At the r2SCAN meta-GGA level, the (20-1) surface plane of V3O in No. 12 shows an E_vac − EF of 3.61 eV. According to r2SCAN meta-GGA, In2NiZn21Te24 in No. 6 has an average volume per atom of 28.9 Å^3/atom. According to r²SCAN+rVV10, InAlTe2 in I4/mcm has a calculated Eg of 0.05 eV. At the HSE06 hybrid DFT level, NiSr2K2As2S2 in No. 63 shows a calculated Eg of 1.67 eV. At the r2SCAN meta-GGA level, the (211) surface plane of ZnCuMg in No. 74 shows a γ_surf of 1.32 J m-2. At the r2SCAN meta-GGA level, NbKTeO6 in No. 149 shows a total magnetic moment per atom of 0.00 μB/atom. According to r²SCAN+U, FeGa3O6 in P21/m has an elastic shear modulus of 76 GPa and a Young's modulus (Y) of 200 GPa. According to r2SCAN meta-GGA, Na3LiO2 in Ibam has a total magnetic moment per atom of 0.00 μB/atom. According to HSE06 hybrid DFT, Ta6LaSr8O24 in No. 1 has a calculated band gap with SOC of 1.39 eV, a volumetric mass density of 6.44 g/cm3 and an E_hull (compound itself excluded from the hull) of 77 meV per atom. According to HSE06+D3, GaClF2 in C2/m has a heat of formation of -2.25 eV atom⁻¹. According to revTPSS, Mo2N in P4/nmm has a total magnetic moment per atom of 0.00 μB/atom. According to r2SCAN meta-GGA, Al3Hf2NaC3Sb2 in No. 194 has an average volume per atom of 16.0 Å^3/atom. According to r²SCAN+rVV10, the (0001) surface of Ga3Al2O6(AsO4) in R-3 has an ionization potential (semilocal DFT) of 9.58 eV and an electron affinity χ from a semilocal functional of 6.66 eV. At the the study of a defect in HSE06 (on r²SCAN's structures) level, the point defect Va_N in Al35O3N33 in No. 156 shows a donor level below the CBM (HSE06) of 0.87 eV, a HSE06 defect acceptor level above the VBM of 4.52 eV and a ΔE between deepest V_anion level and nearest band edge (HSE06) of 0.87 eV. At the HSE06 hybrid DFT level, Be3ZnO4 in No. 121 shows a calculated smallest direct gap of 6.34 eV. At the r2SCAN meta-GGA level, Ni17Dy6Si6 in No. 225 shows a heat of formation of -0.60 eV atom⁻¹. According to r2SCAN meta-GGA, Zr24Na11N36 in No. 47 has a compression modulus of 180 GPa. According to r2SCAN meta-GGA, the (001) surface of CoN2 in Pnnm has a γ_surf of 1.49 J m-2. According to r2SCAN meta-GGA, SnCsF3 in No. 160 has a volumetric mass density of 4.49 g/cm3, an E_hull (compound itself excluded from the hull) of 57 meV per atom and a cohesive energy of 3.97 eV atom⁻¹. According to r²SCAN+rVV10, Bi2O7Se in No. 14 has a total magnetic moment per atom of 0.00 μB/atom. At the r2SCAN meta-GGA level, HfZr3N4 in Pm-3m shows an average volume per atom of 11.9 Å^3/atom. At the r2SCAN meta-GGA level, the (11-21) surface plane of Ru5Si in No. 189 shows a γ_surf of 2.51 J m-2. According to r2SCAN meta-GGA, the (110) surface plane of HfSc2O5 in No. 63 (against: GaAs) has an ionization potential (semilocal DFT) of 6.61 eV and an electron affinity χ from a semilocal functional of 1.29 eV. At the r²SCAN+rVV10 level, InMg6LiTe8 in No. 44 shows a compression modulus of 36 GPa.